Computed values

We ran DFT (LDA) on monolayer NbOCl₂ in the NbOI₂ structure (+1% equibiaxial strain, uniform 180° polarization switching, no cell relaxation) (remark: not checked against measurements) and found that its switching barrier is 13.61 meV per 8-atom cell.